{"compound": "hexagonal Y₄SnN₂S", "space_group": "P6̄m2", "system": "S-site Se, 1 in 4", "method": "SOGGA", "density of states within about 0.4 eV of the Fermi energy [states/eV per atom]": 0.331}
{"compound": "tetragonal hafnium tungsten oxide HfW₄O₁₂", "space_group": "I4/mmm", "system": "W-site Mo, 1 in 16", "method": "r2SCAN+SOC", "density of states within about 0.4 eV of the Fermi energy [states/eV per atom]": 0.295}
{"compound": "triclinic GaAl₆P₃As₄", "space_group": "P1̄", "system": "neutral Ga-on-As antisite (next to 4 Al and 2 Ga), 28-atom cell", "method": "v2-sregTM", "density of states within about 0.4 eV of the Fermi energy [states/eV per atom]": 0.290}
{"compound": "tetragonal NbW₃ intermetallic", "space_group": "P4₂/mmc", "system": "Nb-site Ti, 1 in 8", "method": "HSE12s", "density of states within about 0.4 eV of the Fermi energy [states/eV per atom]": 0.556}
{"compound": "trigonal Ru₇Rh₂Ni intermetallic", "space_group": "P3m1", "method": "PBEsol+SOC", "density of states within about 0.4 eV of the Fermi energy [states/eV per atom]": 1.030}
{"compound": "trigonal Sr₃Pt intermetallic", "space_group": "P312", "system": "Pt-site Ag, 1 in 6", "method": "HSE06", "density of states within about 0.4 eV of the Fermi energy [states/eV per atom]": 0.572}
{"compound": "beta-MoB", "space_group": "Cmcm", "method": "r²SCAN", "density of states within about 0.4 eV of the Fermi energy [states/eV per atom]": 0.412}
{"compound": "orthorhombic Mg₂RhIn₃ intermetallic", "space_group": "Pmma", "system": "neutral native Mg interstitial, 24-atom cell", "method": "r2SCAN+D3(BJ)-ATM", "density of states within about 0.4 eV of the Fermi energy [states/eV per atom]": 0.262}
{"compound": "monoclinic CaMg₂Zn₉ intermetallic", "space_group": "C2/m", "system": "neutral Mg-site vacancy, 36-atom cell", "method": "r²SCAN", "density of states within about 0.4 eV of the Fermi energy [states/eV per atom]": 0.268}
{"compound": "trigonal Fe₃Co₂Ni₃ intermetallic", "space_group": "P3m1", "system": "Fe-site Mn (site 1 of 3), 8.33% Mn", "method": "r²SCAN", "density of states within about 0.4 eV of the Fermi energy [states/eV per atom]": 0.892, "spin polarisation in the vicinity of the Fermi level [%]": -72.14, "M_tot per cell [μ_B]": 57.86, "highest spin moment of any atom [μ_B]": 3.484}
{"compound": "Mg2Ge", "space_group": "P4/nmm", "system": "Pb substituting for Mg (12-fold site), 1 in 16", "method": "r²SCAN", "density of states within about 0.4 eV of the Fermi energy [states/eV per atom]": 0.239}
{"compound": "tetragonal MgAg₆Al intermetallic", "space_group": "P4/mmm", "system": "neutral Ag-on-Al antisite, 32-atom cell", "method": "GAM", "density of states within about 0.4 eV of the Fermi energy [states/eV per atom]": 0.281}
{"compound": "tetragonal MoRu₂Ni₂ intermetallic", "space_group": "I4mm", "method": "HSE06", "density of states within about 0.4 eV of the Fermi energy [states/eV per atom]": 0.822}
{"compound": "orthorhombic lutetium aluminum silicide LuAlSi", "space_group": "Cmcm", "system": "neutral Al-site vacancy, 36-atom cell", "method": "PBEsol", "density of states within about 0.4 eV of the Fermi energy [states/eV per atom]": 0.339}
{"compound": "rhombohedral BaSrPtZn intermetallic", "space_group": "R3m", "method": "HSE06", "density of states within about 0.4 eV of the Fermi energy [states/eV per atom]": 0.590}
{"compound": "orthorhombic PtNi₃ intermetallic", "space_group": "Cmmm", "system": "neutral Ni-on-Pt antisite, 32-atom cell", "method": "r²SCAN", "density of states within about 0.4 eV of the Fermi energy [states/eV per atom]": 1.090, "spin polarisation in the vicinity of the Fermi level [%]": -72.69, "M_tot per cell [μ_B]": 22.53, "highest spin moment of any atom [μ_B]": 0.874}